According to r2SCAN+rVV10, InCuCl₄ in I4̄, tetragonal has a distance to the next valence band of 0.00 eV.